CuBiSCl2 [Cmcm] (-1% uniaxial strain along [100]) was studied in LDA (remark: doubtful), where its hole mass (harmonic mean over directions) equals 0.994 m_e.
Within PBE, O2Si [P1] (biaxially strained by -1.2% in the (001) plane) (remark: doubtful) is found to have a hole mass (harmonic mean over directions) of 5.006 m_e.
Within PBEsol, monoclinic WO3 [P21/c] (+1% biaxial strain in the (001) plane) (remark: doubtful) is found to have a hole mass (harmonic mean over directions) of 1.738 m_e.
HfSn2S3Se3 [Cm] was studied in optB88-vdW, where its hole mass (harmonic mean over directions) equals 0.629 m_e.
tetragonal zircon BiO4V [I41/amd] (uniaxial strain ∥ [110]: +2.4%, transverse dimensions constant) was studied in LDA, where its hole mass (harmonic mean over directions) equals 0.836 m_e, its energy relative to the unstrained cell equals 3.322 meV/atom and its uniaxial stress, positive in tension equals 3.084 GPa.
CsF6GeNa [F-43m] was studied in PBE (remark: doubtful), where its hole mass (harmonic mean over directions) equals 7.950 m_e.
Within LDA, Hf8O13 [R-3] (remark: doubtful) is found to have a hole mass (harmonic mean over directions) of 0.686 m_e.
Within SCAN, ordered Ge0.25Si0.75O2 [C2/m] is found to have a hole mass (harmonic mean over directions) of 1.264 m_e.
Al2O4Zn spinel (biaxially strained by -3% in the (001) plane) was studied in revPBE, where its hole mass (harmonic mean over directions) equals 1.157 m_e, its energy relative to the unstrained cell equals 14.48 meV/atom and its mean in-plane stress, positive in tension equals -7.959 GPa.
Within PBEsol, natroxalate (CNaO2) (remark: doubtful) is found to have a hole mass (harmonic mean over directions) of 5.637 m_e.
AlLuNb2O8 [Cm] was studied in r²SCAN (remark: doubtful), where its hole mass (harmonic mean over directions) equals 5.227 m_e.
Cl3RbV [P63/mmc] was studied in r²SCAN (remark: doubtful), where its hole mass (harmonic mean over directions) equals 2.848 m_e.
Within vdW-DF-cx, MoSTe3W [Pmc21] (biaxially strained by +1% in the (001) plane) is found to have a hole mass (harmonic mean over directions) of 1.521 m_e.
Within LDA, MgO2Pb [P4mm] (fixed MgSnO2 cell) is found to have a hole mass (harmonic mean over directions) of 1.013 m_e.
AsFMo [R3m] (+1.5% strain applied along the [1-100] axis) was studied in PBE+D3(BJ) (remark: doubtful), where its hole mass (harmonic mean over directions) equals 1.685 m_e.
Within PBEsol, Ge4O16Si2SnZr [Cm] (-0.8% strain applied along the [001] axis) is found to have a hole mass (harmonic mean over directions) of 1.449 m_e, an energy relative to the unstrained cell of 0.650 meV/atom and a uniaxial stress, positive in tension of -2.145 GPa.